With rVV10, we obtain for Ag2WTe4 (I-42m) a ΔEf of 0.08 eV atom⁻¹.